{"formula": "clean (111) surface of copper", "case": "MoCl5 adsorbed on a full inhibitor layer of acetic acid (bound by AcOH → C2H3O2* + ½ H2; 6.7 per nm²), supercell area of 1.48 nm²", "xc": "transition-state theory on optB88-vdW//r2SCAN+rVV10", "remark": "not checked against measurements; the adsorbed precursor is ionized, so this holds only at about one per cell; with estimated vibrations", "Arrhenius E_des for intact molecular desorption at 400 °C [eV]": 1.03, "log10 of the rate coefficient for molecular desorption in s⁻¹ at 250 °C": 6.9, "log10 of the rate coefficient for molecular desorption in s⁻¹ at 400 °C": 9.1, "log10 of the rate coefficient for molecular desorption in s⁻¹ at 550 °C": 10.5}
{"formula": "amorphous Al2O3 with 7.2 OH per nm²", "case": "Mo(CO)6 adsorbed on a full inhibitor layer of ethanol (bound by EtOH + OH* → C2H5O* + H2O; 5.4 per nm²), 1.11 nm² cell", "xc": "transition-state theory on optB88-vdW//r2SCAN+rVV10", "remark": "not checked against measurements; one patch of a glass that a learned potential made; the slab has a lower form; with estimated vibrations", "Arrhenius E_des for intact molecular desorption at 250 °C [eV]": 0.65, "log10 of the rate coefficient for molecular desorption in s⁻¹ at 150 °C": 8.6, "log10 of the rate coefficient for molecular desorption in s⁻¹ at 250 °C": 10.1, "log10 of the rate coefficient for molecular desorption in s⁻¹ at 350 °C": 11.1}
{"formula": "methylated amorphous SiO2 (a model of SiOCH), with 2.8 Si-CH3 and 1.4 OH per nm²", "case": "pentanenitrile adsorbed, 1.45 nm² cell", "xc": "transition-state theory on HSE06-D3(BJ)//r2SCAN+rVV10", "remark": "not checked against measurements; one patch of a glass that a learned potential made; the slab may have a lower form", "Arrhenius E_des for intact molecular desorption at 250 °C [eV]": 0.89, "log10 of the rate coefficient for molecular desorption in s⁻¹ at 150 °C": 7.0, "log10 of the rate coefficient for molecular desorption in s⁻¹ at 250 °C": 9.0, "log10 of the rate coefficient for molecular desorption in s⁻¹ at 350 °C": 10.4, "log10 of the rate coefficient for molecular desorption in s⁻¹ at 450 °C": 11.3}
{"formula": "molybdenum (110) surface with an ordered (2×1) oxygen adlayer in three-fold hollows at half-monolayer coverage", "case": "tricarbonyl(2,3-dimethylbutadiene)ruthenium adsorbed, supercell area of 1.12 nm²", "xc": "transition-state theory on r2SCAN+rVV10", "remark": "not checked against measurements; includes a rearrangement of the surface", "Arrhenius E_des for intact molecular desorption at 250 °C [eV]": 2.32, "log₁₀ of the Arrhenius prefactor for desorption of the intact molecule, in s⁻¹, at 250 °C": 21.2, "log10 of the rate coefficient for molecular desorption in s⁻¹ at 150 °C": -6.5, "log10 of the rate coefficient for molecular desorption in s⁻¹ at 250 °C": -1.2, "log10 of the rate coefficient for molecular desorption in s⁻¹ at 350 °C": 2.4, "log10 of the rate coefficient for molecular desorption in s⁻¹ at 450 °C": 4.9}